When NbMo₂B₄ (No. 71) is calculated with r2SCAN, the elastic constant C44 is 238 GPa, the elastic constant C55 is 230 GPa and the elastic constant C66 is 255 GPa.